{"compound": "MgZnZrO4", "space_group": "Imma", "system": "(001) surface, ending in Zr2O4 over Zn, from the bulk band edges", "method": "HSE", "valence band maximum below the vacuum level [eV]": 6.83}
{"compound": "orthorhombic La3GaOS5", "space_group": "Pnma", "system": "(100)-oriented surface, S termination above Ga, from the bulk band edges", "method": "HSE", "valence band maximum below the vacuum level [eV]": 6.55}
{"compound": "cubic InAl3Sb4", "space_group": "P-43m", "system": "(110)-oriented surface, InAlSb2 termination above Al2Sb2, from the bulk band edges", "method": "r2SCAN+rVV10", "valence band maximum below the vacuum level [eV]": 4.98}
{"compound": "monoclinic NaVSi2O6", "space_group": "C2/c", "system": "(11-1)-oriented surface, NaO termination above Si, from the bulk band edges", "method": "r2SCAN+U", "valence band maximum below the vacuum level [eV]": 5.62}
{"compound": "rhombohedral Cu3TaTe3Se", "space_group": "R3m", "system": "(11-20)-oriented surface, Te termination above a half layer of Cu and CuTaTeSe, from the bulk band edges", "method": "HSE", "valence band maximum below the vacuum level [eV]": 4.73}
{"compound": "rhombohedral CdIn4P4Se", "space_group": "R3m", "system": "(11-20)-oriented surface, CdIn4P4Se termination above CdIn4P4Se, from the bulk band edges", "method": "r2SCAN+rVV10", "valence band maximum below the vacuum level [eV]": 5.42}
{"compound": "hexagonal HgP2", "space_group": "P6_3/mmc", "system": "(0001)-oriented surface, a half layer of Hg termination above P, from the bulk band edges", "method": "r2SCAN+rVV10", "valence band maximum below the vacuum level [eV]": 5.03}
{"compound": "Rb2CrO4", "space_group": "Pnma", "system": "(100) surface, ending in Rb over O, from the bulk band edges", "method": "HSE", "valence band maximum below the vacuum level [eV]": 6.58}
{"compound": "monoclinic CoNb2(P2O7)3", "space_group": "P2_1/c", "system": "(010)-oriented surface, O termination above O, a half layer of O and O, from the bulk band edges", "method": "HSE", "valence band maximum below the vacuum level [eV]": 8.98}
{"compound": "4H-BaSrMn2O6", "system": "(10-11)-oriented surface, O (out of BaO3) termination above Sr, from the bulk band edges", "method": "HSE", "valence band maximum below the vacuum level [eV]": 6.20}
{"compound": "triclinic C16H12CdN10S2", "space_group": "P-1", "system": "(011)-oriented surface, H termination above CH, from the bulk band edges", "method": "r2SCAN+rVV10", "valence band maximum below the vacuum level [eV]": 5.84}
{"compound": "rhombohedral BaPtF6", "space_group": "R-3m", "system": "(01-12)-oriented surface, F termination above 2 F, from the bulk band edges", "method": "HSE", "valence band maximum below the vacuum level [eV]": 9.29}
{"compound": "monoclinic AgAlTeS", "space_group": "Cc", "system": "(11-1)-oriented surface, Ag termination above S, from the bulk band edges", "method": "r2SCAN+rVV10", "valence band maximum below the vacuum level [eV]": 5.52}
{"compound": "ZnGaON", "space_group": "Pca21", "system": "(110) surface, ending in GaN over ZnO, from the bulk band edges", "method": "HSE", "valence band maximum below the vacuum level [eV]": 6.64}
{"compound": "SnMoF5", "space_group": "C2/c", "system": "(010) surface, ending in Sn over 2 F, F, 2 F and 2 Mo, from the bulk band edges", "method": "r2SCAN+U", "valence band maximum below the vacuum level [eV]": 5.31}
{"compound": "tetragonal GdVO4", "space_group": "I4_1/amd", "system": "(110)-oriented surface, 2 O termination above GdV, from the bulk band edges", "method": "r²SCAN", "valence band maximum below the vacuum level [eV]": 8.05}
{"compound": "triclinic VOF2", "space_group": "P1", "system": "(010)-oriented surface, 2 O termination above VF, from the bulk band edges", "method": "r2SCAN+U", "valence band maximum below the vacuum level [eV]": 7.83}
{"compound": "rhombohedral Be2(BO3)F", "space_group": "R-3c", "system": "(10-14)-oriented surface, O termination above Be, from the bulk band edges", "method": "HSE", "valence band maximum below the vacuum level [eV]": 9.42}
{"compound": "orthorhombic Sr2YCu2GaO7", "space_group": "Ima2", "system": "(310)-oriented surface, Cu termination above Ga, from the bulk band edges", "method": "HSE", "valence band maximum below the vacuum level [eV]": 5.00}
{"compound": "rock-salt SrS", "space_group": "Fm-3m", "system": "(210) surface, ending in SrS over SrS, from the bulk band edges", "method": "r2SCAN+rVV10", "valence band maximum below the vacuum level [eV]": 4.88}
{"compound": "Sn5O6", "space_group": "P21/c", "system": "(100) surface, ending in Sn over O, O, Sn and O, from the bulk band edges", "method": "HSE", "valence band maximum below the vacuum level [eV]": 5.15}
{"compound": "CuAu-ordered CuInS2", "system": "(112)-oriented surface, S termination above CuIn, from the bulk band edges", "method": "r²SCAN", "valence band maximum below the vacuum level [eV]": 5.16, "measured": "CuInS2 (I-42d): ionisation energy 5.05 eV"}
{"compound": "cubic Nd3Au3Bi4", "space_group": "I-43d", "system": "(100)-oriented surface, a half layer of Nd2Au2 termination above 2 Bi, from the bulk band edges", "method": "r2SCAN+rVV10", "remark": "4f levels left out", "valence band maximum below the vacuum level [eV]": 4.24}
{"compound": "trigonal CaRu2O6", "space_group": "P-31m", "system": "(10-11)-oriented surface, a half layer of Ca termination above O, from the bulk band edges", "method": "r²SCAN", "valence band maximum below the vacuum level [eV]": 6.34}
{"compound": "monoclinic Y5Ru2O12", "space_group": "C2/m", "system": "(100)-oriented surface, Y termination above Y and 2 O, from the bulk band edges", "method": "r²SCAN", "valence band maximum below the vacuum level [eV]": 3.55}
{"compound": "orthorhombic V2Te2O9", "space_group": "Fdd2", "system": "(110)-oriented surface, O termination above O, O, Te, VO, TeO, VO3 and 2 O, from the bulk band edges", "method": "HSE", "valence band maximum below the vacuum level [eV]": 9.02}
{"compound": "monoclinic Ba(BF4)2", "space_group": "C2/m", "system": "(11-1)-oriented surface, 2 F termination above F, from the bulk band edges", "method": "HSE", "valence band maximum below the vacuum level [eV]": 10.88}
{"compound": "NbS3-I", "space_group": "P-1", "system": "(001)-oriented surface, 2 S termination above 2 S and Nb, from the bulk band edges", "method": "HSE", "valence band maximum below the vacuum level [eV]": 5.33}
{"compound": "weberite-type Y3TaO7", "space_group": "C222_1", "system": "(110)-oriented surface, O termination above 2 O, from the bulk band edges", "method": "r²SCAN", "valence band maximum below the vacuum level [eV]": 6.33}
{"compound": "orthorhombic AgNO2", "space_group": "Imm2", "system": "(100)-oriented surface, AgNO2 termination above AgNO2, from the bulk band edges", "method": "r2SCAN+rVV10", "valence band maximum below the vacuum level [eV]": 5.72}
{"compound": "triclinic HfZr3O8", "space_group": "P-1", "system": "(112)-oriented surface, 2 O termination above 2 O and 2 O, from the bulk band edges", "method": "HSE", "valence band maximum below the vacuum level [eV]": 7.85}
{"compound": "trigonal Ba3Ta2VO9", "space_group": "P-3m1", "system": "(01-11)-oriented surface, Ta2VO6 termination above Ba3O3, from the bulk band edges", "method": "r2SCAN+U", "remark": "The ionisation energy lies outside the usual range, so it may be wrong", "valence band maximum below the vacuum level [eV]": 3.71}